Calculations on the reaction O-H* + MoO2Cl2 → O-MoO2Cl* + HCl at a full inhibitor layer of 1,2,4-triazole (bound by triazole + OH* → C2H2N3* + H2O; 3.4 per nm²) on amorphous SiO2 with 4.1 OH per nm² (1.45 nm² cell, gas at 10 Pa) with transition-state theory on optB88-vdW//r2SCAN+rVV10 (remark: not checked against measurements; one patch of a glass that a learned potential made; the slab has a lower form; with estimated vibrations) yield a log10 of the site-normalised net rate (s⁻¹) at 250 °C, parallel reactions not considered of -14.4, a log10 of the site-normalised net rate (s⁻¹) at 400 °C, parallel reactions not considered of -11.3 and a log10 of the site-normalised net rate (s⁻¹) at 550 °C, parallel reactions not considered of -9.2.